DFT results

At the r2SCAN level, PdSe (palladium monoselenide) (P42/m, tetragonal) shows a density of 7.68 g/cm³, an energy above competing phases of -22 meV/atom and a cohesive energy of 3.70 eV/atom. Experiment gives it a density of 7.8 g/cm³.

At the r2SCAN level, Mg4Ir7Si6 (Im-3m, cubic) shows a density of 10.63 g/cm³, an energy above competing phases of 74 meV/atom, a cohesive energy of 5.65 eV/atom and a states at Fermi level of 0.43 per eV per atom.

According to r2SCAN, Na4Hf3Ti9N16 (Pm, monoclinic) has a density of 6.12 g/cm³, an energy above competing phases of 31 meV/atom, a cohesive energy of 6.07 eV/atom and a states at Fermi level of 0.12 per eV per atom.

According to r2SCAN, Ta3AsS6 (P6322, hexagonal) has a density of 7.11 g/cm³, an energy above competing phases of 98 meV/atom, a cohesive energy of 5.39 eV/atom and a states at Fermi level of 0.07 per eV per atom.

According to r2SCAN, Pt2GaGe (P21/c, monoclinic) has a density of 13.72 g/cm³, an energy above competing phases of -23 meV/atom, a cohesive energy of 5.14 eV/atom and a states at Fermi level of 0.22 per eV per atom.

At the r2SCAN+rVV10 level, Li5RhPd4In6 (F-43m, cubic) shows a density of 7.88 g/cm³, an energy above competing phases of 33 meV/atom, a cohesive energy of 3.49 eV/atom and a states at Fermi level of 0.42 per eV per atom.

At the r2SCAN+U+rVV10 level, Ni(BF4)F (I-4, tetragonal) shows a density of 3.62 g/cm³ and an energy above competing phases of 8 meV/atom.

At the r2SCAN level, Ba2Cu2HfS5 (C2/m, monoclinic) shows a density of 5.53 g/cm³, an energy above competing phases of -26 meV/atom and a cohesive energy of 4.96 eV/atom.

At the r2SCAN level, Ce8BiTh3O24 (P2/m) shows a density of 8.09 g/cm³, an energy above competing phases of 31 meV/atom and a cohesive energy of 6.92 eV/atom.

At the r2SCAN+rVV10 level, CdCoS2 (I-42d) shows a density of 4.63 g/cm³, an energy above competing phases of 23 meV/atom and a cohesive energy of 3.74 eV/atom.

According to r2SCAN+rVV10, Sc2ZrC2 (R-3m) has a density of 4.20 g/cm³, a cohesive energy of 6.71 eV/atom and a states at Fermi level of 0.417 per eV per atom.

According to r2SCAN, Nb3WIr2Pt6 (Pmm2, orthorhombic) has a density of 18.05 g/cm³, a cohesive energy of 6.93 eV/atom and a states at Fermi level of 0.526 per eV per atom.